DFT results

At the DFT (PBE) level, 6H-SiC (space group P63mc) (+0.8% equibiaxial strain in (0001)) shows a hole conductivity effective mass (directional harmonic mean) of 0.607 m_0, an elastic strain energy of 1.930 meV/atom and an average in-plane stress (tensile positive) of 4.472 GPa. Measurements on unstrained SiC (6H, P63mc) find a hole mass of 1 m_e.
At the PBE+D3(BJ) level, SnPbP2 (space group R3m) (remark: without LO-TO splitting) shows a maximum zone-center phonon frequency (no LO-TO splitting) of 368 cm⁻¹.